atomic iridium on the Ir(111) surface precovered with nitrogen at 5.8 atoms/nm², in-plane cell area 1.03 nm² | optB88-vdW//rev-vdW-DF2 (remark: the same calculation in rev-vdW-DF2 missed its lab check on clean surfaces) | formation energy referenced to solid Ir: 1.80 eV | weakening of adsorption relative to the clean surface (positive if weaker): 0.07 eV
CCCHO_ads on rhodium (100) | optB88-vdW//rev-vdW-DF2 (remark: the same calculation in rev-vdW-DF2 missed its lab check) | formation energy referenced to gas-phase CH4, H2O and H2: 3.60 eV
CH3C(CH2)NCHCHN adsorbed on the Al-terminated NiAl(100) surface | r2SCAN+rVV10//rev-vdW-DF2 (remark: the same calculation in rev-vdW-DF2 missed its lab check) | formation energy referenced to gas-phase CH4, NH3 and H2: 3.88 eV
C occupying one Si site near the interface between (11-20)-oriented 4H-SiC and its SiO2 overlayer, 0.6 Å into the amorphous SiO2 from interface 2, at a site bonded to 1 C + 3 O, Fermi level at the VBM of 4H-SiC, against graphite and Si | HISS (remark: one site in one model; involves a charge that breaks a bond of the interface's own; not checked against measurements) | E^f (q = -1): 8.67 eV
COOH adsorbed on Ru(0001) precovered with 5.9 CH3 per nm², 1.02 nm² cell | rev-vdW-DF2 (remark: this method missed its lab check on clean surfaces) | formation energy referenced to gas-phase H2O, CH4 and H2: 0.99 eV | weakening of adsorption relative to the clean surface (positive if weaker): -0.03 eV